{"formula": "Al7As7InP", "sg": "Cm", "case": "neutral As vacancy (V_As) (site 4 of 5), 32-atom supercell, elemental reference states", "xc": "PBEsol", "defect formation energy [eV]": 3.76}
{"formula": "Br4Cl2ReTl2", "sg": "C2/m", "case": "(110) facet, 17.2 Å thick film", "xc": "PBEsol", "remark": "not the ground state", "largest spin moment on one atom [μB]": 1.859}
{"formula": "Pd2Ti", "sg": "I4/mmm", "xc": "HISS", "density of states within about 0.4 eV of the Fermi level [states/eV per atom]": 0.398}
{"formula": "TaNbSn", "sg": "I4mm", "case": "(100) surface, 12.3 Å film", "xc": "HSEsol", "work function [eV]": 3.96}
{"formula": "AcCuF6", "sg": "R-3m", "case": "(11-20) surface, 3.6 Å film", "xc": "PBEsol", "electron affinity [eV]": 7.59}
{"formula": "CaGaInPd2", "sg": "P4/nmm", "xc": "r2SCAN", "density of states within about 0.2 eV of the Fermi level [states/eV per atom]": 0.467}
{"formula": "GaMg6Zn", "sg": "C2/m", "xc": "r2SCAN+SOC", "density of states within about 0.4 eV of the Fermi level [states/eV per atom]": 0.361}
{"formula": "Mg2N4SiSn", "sg": "I-42m", "case": "Ge at the Si position (Ge_Si), 1 out of 5", "xc": "PET-OMAD-S (machine-learned potential)", "substitution energy [eV]": 2.26}
{"formula": "B2 AlIr", "sg": "Pm-3m", "case": "Pb at the Al position (Pb_Al), 6.25% Pb substitution", "xc": "rev-vdW-DF2", "density of states within about 0.4 eV of the Fermi level [states/eV per atom]": 0.524}
{"formula": "Ge2LaPtRh", "sg": "P4/nmm", "xc": "PBEsol", "lowest optical phonon at the zone centre (negative if imaginary) [cm⁻¹]": 68.13}
{"formula": "Au4Mg3Y2", "sg": "P-3m1", "case": "(10-10) facet, 8.2 Å thick film", "xc": "r2SCAN+D3(BJ)", "remark": "doubtful: the cells may differ in a second way, such as a distortion that only some of them made, so their differences needn't come from the stated change", "work function [eV]": 3.35}
{"formula": "N4NbTa2V", "sg": "P-6m2", "case": "Fe at the vanadium position (Fe_V), 1 out of 4", "xc": "BEEF-vdW", "substitution energy [eV]": 2.77}
{"formula": "AlGaS2Se2Zn", "sg": "P222", "xc": "MS1", "volume [Å³/atom]": 22.6}
{"formula": "CrB-type BNi", "case": "Br at the B position (Br_B), 1 out of 12", "xc": "r2SCAN+rVV10", "density of states within about 0.4 eV of the Fermi level [states/eV per atom]": 0.383}
{"formula": "Hf3Se9TeTi2", "sg": "P3m1", "case": "neutral Ti vacancy (V_Ti) (next to 6 Se), 45-atom supercell, elemental reference states", "xc": "r2SCAN+D3(BJ)", "defect formation energy [eV]": 5.17}
{"formula": "PuRh3", "sg": "R-3m", "xc": "PBEsol", "lattice constant a [Å]": 5.564, "lattice constant c [Å]": 6.806, "density [g/cm³]": 15.09, "mean distance to the nearest neighbour [Å]": 2.780, "mean distance from Pu to its 12 nearest neighbours [Å]": 2.781}
{"formula": "Rh2ScSi2", "sg": "I4/mmm", "case": "(100) facet, 5.9 Å thick film", "xc": "PBEsol", "density of states within about 0.2 eV of the Fermi level [states/eV per atom]": 0.527}
{"formula": "PbZrO3", "sg": "P21/c", "case": "(100) surface, 13.9 Å film", "xc": "MACE-MPA-0 (machine-learned potential)", "surface energy [J/m2]": 0.40}
{"formula": "SrNiO3", "sg": "Pnma", "case": "(001) surface, 8.0 Å film", "xc": "r2SCAN", "surface energy [J/m2]": 0.98}
{"formula": "ordered Ga0.125Al0.875P", "sg": "P-42m", "case": "neutral P vacancy (V_P) (next to 3 Al and 1 Ga), 64-atom supercell, elemental reference states", "xc": "PET-OMat-S (machine-learned potential)", "defect formation energy [eV]": 3.63}
{"formula": "FeNi2O6Rh", "sg": "R3", "case": "neutral Ni vacancy (V_Ni) (site 1 of 2), periodic cell with 40 atoms", "xc": "r2SCAN", "net spin moment of the cell [μB]": 24, "largest spin moment on one atom [μB]": 3.728}
{"formula": "AgFeO2", "sg": "C2/c", "xc": "PBEsol", "shortest distance between two atoms [Å]": 1.891}
{"formula": "AgAl6Co6Cu2", "sg": "Fmmm", "xc": "PBEsol", "volume [Å³/atom]": 12.3}
{"formula": "AsIn7Sb6", "sg": "R3m", "case": "neutral Sb vacancy (V_Sb) (site 5 of 6), periodic cell with 42 atoms", "xc": "r2SCAN", "density of states within about 0.4 eV of the Fermi level [states/eV per atom]": 0.121}
{"formula": "AlAu2CaGa", "sg": "I-4m2", "case": "(100) facet, 6.2 Å thick film", "xc": "HSE06", "calculated band gap [eV]": 0.00}
{"formula": "Cr5CuSe8", "sg": "I-4m2", "xc": "PBEsol", "density of states within about 0.4 eV of the Fermi level [states/eV per atom]": 0.301, "spin polarisation near the Fermi level [%]": 91.57, "largest spin moment on one atom [μB]": 3.195}
{"formula": "Cs2CdPb", "sg": "Cmcm", "case": "K substituting for Cs, 6.25% K", "xc": "LDA", "calculated gap between filled and empty levels [eV]": 0.191}
{"formula": "Pt9InSn2", "sg": "P4/mmm", "case": "neutral Pt vacancy (site 3 of 4), 24-atom cell", "xc": "SCAN+rVV10", "density of states within about 0.4 eV of the Fermi level [states/eV per atom]": 0.443}
{"formula": "N2NbY", "sg": "P63/mmc", "case": "Zr at the Nb position (Zr_Nb), 1 out of 8", "xc": "HSE06", "remark": "doubtful: it includes the strain energy of another functional's geometry", "substitution energy [eV]": -0.66}
{"formula": "PdS4Se2Ta2", "sg": "C2/m", "xc": "rev-vdW-DF2", "density of states within about 0.4 eV of the Fermi level [states/eV per atom]": 0.156}
{"formula": "Ag4As4K5Na2Sr", "sg": "P1", "case": "near pair", "xc": "HSE06", "remark": "doubtful: the moment doesn't fit the electron count, so bands are partly filled on this k-mesh", "calculated widest gap near the Fermi level [eV]": 1.236, "calculated gap between filled and empty levels [eV]": 0.000, "net spin moment of the cell [μB]": 0.502, "largest spin moment on one atom [μB]": 0.024}
{"formula": "HfIr3Y2", "sg": "P4/mmm", "case": "neutral Hf antisite on the Y site (Hf_Y), periodic cell with 24 atoms", "xc": "PBEsol", "density of states within about 0.4 eV of the Fermi level [states/eV per atom]": 0.581}